| Compound | Symmetry | Case | Method | d_min(Ru-Cu) [Å] | off-center displacement of Ru [Å] |
|---|---|---|---|---|---|
| Cu | No. 225 | pair of substitutional Mn and Ru atoms on the Cu sublattice, 108-site supercell, 2.50 Å apart, on lattice sites 2.53 Å apart, sharing 4 host neighbours | DFT (r2SCAN) | 2.56 | 0.01 |